{"compound": "Sc2S2Se", "space_group": "No. 71", "method": "PBE0", "calculated largest eigenvalue gap in the neighborhood of the Fermi level [eV]": 2.923, "calculated HOMO-LUMO gap [eV]": 2.923}
{"compound": "orthorhombic beryllium silicon nitride", "system": "Zn_Si, 1 in every 8 substituted", "method": "HSE06", "calculated largest eigenvalue gap in the neighborhood of the Fermi level [eV]": 5.011, "calculated HOMO-LUMO gap [eV]": 0.895, "total spin moment per cell [Bohr magnetons]": 2, "largest single-site spin moment (m_max) [Bohr magnetons]": 0.430}
{"compound": "α-strontium metatantalate", "system": "Hf_Sr, 1 in every 4 substituted", "method": "HSE06", "calculated largest eigenvalue gap in the neighborhood of the Fermi level [eV]": 4.580, "calculated HOMO-LUMO gap [eV]": 0.156, "total spin moment per cell [Bohr magnetons]": 0.000, "largest single-site spin moment (m_max) [Bohr magnetons]": 0.148, "measured": "undoped SrTa2O6 (orthorhombic, Pnma): band gap = 4.4 eV"}
{"compound": "Sc4MgCaO8", "space_group": "No. 160", "system": "Ti_Sc (4-fold site), 1 in every 16 substituted", "method": "r2SCAN", "remark": "doubtful: the run may have ended in a false, metastable or unconverged electronic or spin state", "calculated largest eigenvalue gap in the neighborhood of the Fermi level [eV]": 3.803, "calculated HOMO-LUMO gap [eV]": 0.000}
{"compound": "Lu2Ba2O5", "space_group": "No. 46", "system": "neutral V_O (site 3 of 3), simulation box of 36 atoms", "method": "DSH", "calculated largest eigenvalue gap in the neighborhood of the Fermi level [eV]": 3.139, "calculated HOMO-LUMO gap [eV]": 2.216}
{"compound": "Gd2O3", "space_group": "Ia-3", "system": "Rh substituting for Gd (site 1 of 2), 1 in 16", "method": "HSE06", "calculated largest eigenvalue gap in the neighborhood of the Fermi level [eV]": 3.829, "calculated HOMO-LUMO gap [eV]": 3.829, "total spin moment per cell [Bohr magnetons]": 105, "largest single-site spin moment (m_max) [Bohr magnetons]": 6.925, "measured": "undoped Gd2O3 (Ia-3): band gap = 5.3 eV (approximate)"}
{"compound": "CdZn3S2Te2", "space_group": "P3m1", "method": "PBE0", "calculated largest eigenvalue gap in the neighborhood of the Fermi level [eV]": 1.969, "calculated HOMO-LUMO gap [eV]": 1.969}
{"compound": "Zn7CdSeTe7", "space_group": "No. 1", "method": "GW (G0W0 from PBE)", "calculated largest eigenvalue gap in the neighborhood of the Fermi level [eV]": 1.669, "calculated HOMO-LUMO gap [eV]": 1.669}
{"compound": "AlInMgO4", "space_group": "No. 8", "system": "neutral O_i, simulation box of 28 atoms", "method": "HSE06", "calculated largest eigenvalue gap in the neighborhood of the Fermi level [eV]": 3.925, "calculated HOMO-LUMO gap [eV]": 3.925}
{"compound": "β-ferrous sulfate", "system": "neutral V_O (1-fold site), simulation box of 48 atoms", "method": "LC-ωPBE", "calculated largest eigenvalue gap in the neighborhood of the Fermi level [eV]": 9.665, "calculated HOMO-LUMO gap [eV]": 9.665, "total spin moment per cell [Bohr magnetons]": 32, "largest single-site spin moment (m_max) [Bohr magnetons]": 3.567}
{"compound": "Ba3Si2As4", "space_group": "No. 15", "system": "Pb_As (next to 2 Si), 1 in every 16 substituted", "method": "HISS", "calculated largest eigenvalue gap in the neighborhood of the Fermi level [eV]": 1.171, "calculated HOMO-LUMO gap [eV]": 1.171, "total spin moment per cell [Bohr magnetons]": 1, "largest single-site spin moment (m_max) [Bohr magnetons]": 0.224}
{"compound": "TaInMn2O6", "space_group": "No. 146", "system": "neutral Mn_In, simulation box of 40 atoms", "method": "HSE06", "remark": "doubtful", "calculated largest eigenvalue gap in the neighborhood of the Fermi level [eV]": 2.036}